{"formula": "α-cristobalite SiO2(101) with 4.9 single silanols per nm²", "case": "band of the C-H stretch of CH bonded to two C and Hf (10 modes per cell) at the reacting site before the step O-Hf(C5H5)2Cl* + H2O → O-Hf(C5H5)2(OH)* + HCl (earlier: HfCp2Cl2 binds at O-H and loses Cl as HCl), 1.6 nm² cell", "xc": "PBEsol", "remark": "not checked against measurements; rough, from few k-points", "integrated IR absorption intensity per cell, summed over both in-plane polarisations [km/mol]": 74}